Q: What does r²SCAN, for the best-conducting or the mean polarisation give for ScTa5C5 (space group C2/m, No. 12) (remark: above a zero of ε1 at 1.23 eV that is too damped to count)?
A: The lowest plasmon energy for the most conductive or the average polarisation is 22.89 eV.

Task: estimate the r²SCAN, for the best-conducting or the mean polarisation result for Hf4N (space group Cmce, No. 64) (remark: above a zero of ε1 at 0.34 eV that is too damped to count).
Answer: lowest plasmon energy for the most conductive or the average polarisation 16.67 eV